First-principles data

Formula & Symmetry & Case & Functional & Remark & Result \\
\hline
V2N & P-31m & Ta migration by the interstitial mechanism & r2SCAN meta-GGA & - & Bader charge on Ta at the saddle point 0.58 e; m_Ta at the TS 0 Bohr magnetons; saddle-point relaxation volume 19.6 Å3; shortest Ta-N interatomic distance at the saddle point 2.06 Å; shortest Ta-V interatomic distance at the saddle point 2.67 Å \\
loss of one Cl atom from adsorbed Hf(NH)Cl$_{2}$ to the Hf/N-terminated HfN(100) surface, leaving Hf(NH)Cl* and Cl* & - & - & r2SCAN+rVV10//rev-vdW-DF2 & this method puts whole depositions too far uphill & ΔE of reaction with adsorbates at infinite separation -0.02 eV \\
the gas-phase protolysis Ti(CH3O)2Cl2 + CH3OH → Ti(CH3O)3Cl + HCl & - & - & transition-state theory with Eckart tunneling on PW6B95-D3(BJ)//ωB97X-D3(BJ) & the same calculation in ωB97M-V missed its lab check on rates & log₁₀ of the rate coefficient in cm³ molecule⁻¹ s⁻¹ at 100 °C in the high-pressure limit -16.9; log₁₀ of the rate coefficient in cm³ molecule⁻¹ s⁻¹ at 200 °C in the high-pressure limit -16.4; log₁₀ of the rate coefficient in cm³ molecule⁻¹ s⁻¹ at 300 °C in the high-pressure limit -16.1; log₁₀ of the rate coefficient in cm³ molecule⁻¹ s⁻¹ at 400 °C in the high-pressure limit -15.8 \\
polar Pca2₁ phase of ZrO$_{2}$ with 12.5 cat.% Ti & - & in-plane lattice fixed to the polar phase's (001) plane at 0% biaxial strain, most stable orientation of this phase, one Zr$_{28}$Ti$_{4}$O$_{64}$ special quasirandom structure & r2SCAN+rVV10 & - & cell volume normalized per cation site 33.36 Å3; in-plane film stress, averaged over the two in-plane directions (tensile > 0) -0.2 GPa \\
cubic Y$_{2}$O$_{3}$ & - & Fe substituting for Y, site 8a, first coordination shell 6 × O, average site–O distance 2.28 Å & r2SCAN meta-GGA & - & number of unpaired electrons in the +2 charge state 3; number of unpaired electrons in the +1 charge state 4; number of unpaired electrons in the 0 charge state 5; number of unpaired electrons in the -1 charge state 4; number of unpaired electrons in the -2 charge state 3; on-site magnetic moment of Fe in the +2 charge state, integrated over the PAW sphere 2.84 Bohr magnetons \\
N substituting for O near the a-HfO$_{2}$/a-SiO$_{2}$ interface & - & a-HfO$_{2}$ side, 1.3 Å from interface 1, site with 3 Hf nearest neighbors & HISS & one site in one model; a nearby site is lower; a lower state of another sort isn't counted; includes a wider rearrangement of the stack; not converged with the cell's size; an unsure charge correction; the same calculation in HSE06 missed its lab check & effective correlation energy U for defect charge q = +4 -0.12 eV; effective correlation energy U for defect charge q = +3 -0.43 eV \\
N$_{2}$ on the clean rutile TiO$_{2}$(110) surface & - & coverage 0.87 × 10¹⁴ cm⁻², molecular state & RPBE-D3//r2SCAN+rVV10 & depends on the slab's thickness & adsorption energy, defined as E(adsorbate/surface) − E(surface) − E(free adsorbate) -0.24 eV \\
bulk crystalline MgF$_{2}$ & P42/mnm & etch reaction MgF2(s) + N2H4(g) → MgF2(N2H4)(g) & HSE06-D3(BJ)//r2SCAN+rVV10 & only r2SCAN+rVV10 has a lab check's verdict & overall energy of reaction per atom etched 2.89 eV \\
Si0.5Ge0.5(100), with OH on each dimer's Si and H on its Ge, on alternate sides of the row & - & C atom (in C2H5; bonded to 2 H and C, and to Si of the surface) of reacted AlEt3 (split into C4H11AlO (with OH from the slab, with no bond to the surface) and C2H5 (on Si)), coverage 0.82 per nm² & r2SCAN on r2SCAN+rVV10 geometries & one random arrangement of the alloy; other products may be lower & ground-state Bader charge of C -0.63 e; C Bader charge (core-hole state, incl. hole charge) -1.36 e; gain in QTAIM electron population of the adsorbate due to the core hole (exaggerates the charge transfer) 0.28 \\
amorphous In-Zn-O with In:Zn = 1:5 & - & In atom (bonded to 6 O at 2.09 to 2.31 Å), pristine, quenched model 5 & r2SCAN meta-GGA & such values missed their lab check, which had only other elements; a learned potential made the glass & C_Q (e²qQ/h) of ¹¹⁵In 192 MHz; quadrupolar asymmetry 0.78 \\
theta-Al2O3 & C2/m & Hf on Al's site next to Si on Al's site, charge -2, Cs symmetry, atom: the defect's Si, with 4 O as neighbours & r2SCAN meta-GGA & - & maximum eigenvalue of the atom's 3×3 on-site Hessian block (all other atoms frozen) 28.4 eV/Å²; on-site force constant along the intermediate principal axis (all other atoms fixed) 24.0 eV/Å²; self-force constant along the softest principal axis with the rest of the lattice frozen 22.9 eV/Å² \\
hexagonal La2O3 & P-3m1 & Si on La's site next to Y on La's site, charge 0, spin 1/2, about Cs symmetry, nucleus: Y with 7 O at 2.19 to 2.96 Å and 1 Si at 3.19 Å, part of the defect and with the most spin & HSE06 hybrid DFT & this charge is never the stable one; the isotropic part lacks core polarization & ⁸⁹Y hyperfine A-tensor eigenvalue of smallest magnitude -15.6 MHz; intermediate-magnitude principal value of the ⁸⁹Y hyperfine tensor -17.0 MHz; largest-magnitude principal value of the ⁸⁹Y hyperfine tensor -19.2 MHz \\